First-principles data

Formula  System  Functional  Attractive force drawing SiBr back to the surface after 73.88 fs [eV/Å]  Attractive force drawing SiBr back to the surface after 86.32 fs [eV/Å]  Attractive force drawing SiBr back to the surface after 99.38 fs [eV/Å]
(111) face of silicon with Br at a coverage of 2.6 nm⁻² substituting for H in an original termination of one H per outermost atom  recoil ejection of SiBr from the surface, 18.73 eV center-of-mass recoil of SiBr along the outward normal, with its Si atom 2.25 Å below the highest atom and 3 Si-Si bonds to the substrate, cell area 1.15 nm², T = 0 K, one trajectory  r²SCAN molecular dynamics  1.36  0.75  0.32